A neutral Sc interstitial in Sc3Si5 (P31m) (24-atom cell) was studied in TM (remark: doubtful: the average over energy may be far from the value at the Fermi level itself, and can even change the other way), where its density of states within about 0.4 eV of the Fermi energy equals 0.428 states/eV per atom. Within MACE-MPA-0 (machine-learned potential), Ga6As4PSb (P1, #1) is found to have an E_f of -0.18 eV/atom. Within HSE06 hybrid DFT, a neutral Co monovacancy (site 2 of 2) in TaCo6Al (P-6m2, #187) (supercell size: 24 atoms, reference: pure elements) (remark: doubtful: it includes the strain energy of another functional's geometry) is found to have a formation enthalpy of 0.37 eV. A neutral Te monovacancy (next to 1 Mg and 3 Zn) in ordered Mg0.25Zn0.75S0.5Te0.5 (Pm, #6) (supercell size: 32 atoms, reference: pure elements) was studied in r2SCAN+D3(BJ)-ATM, where its formation enthalpy equals 2.76 eV. Within HSEsol, the Fe6PtPdNi2(110) surface (P4mm, #99) (7.5-Å-thick slab) is found to have a work function Φ of 4.53 eV. The (100) surface of WPt4Cu3 (I4/mmm) (3.9 Å film) was studied in HSE06 hybrid DFT (remark: doubtful: it includes the strain energy of another functional's geometry), where its surface energy per unit area equals 1.99 J/m^2. A neutral B monovacancy in Ta2FeB2 (P4/mbm, #127) (30-atom host supercell) was studied in HSE12s, where its density of states within about 0.4 eV of the Fermi energy equals 0.240 states/eV per atom, its spin polarisation near the Fermi level equals -0.75 %, its cell spin magnetic moment equals 14.09 Bohr magnetons and its largest local magnetic moment (spin contribution) equals 3.147 Bohr magnetons. A neutral Ge monovacancy (5-fold site) in ordered SrMg2Sn0.5Ge1.5 (P-4m2, #115) (30-atom host supercell) was studied in DFT (PBEsol), where its density of states within about 0.4 eV of the Fermi energy equals 0.276 states/eV per atom.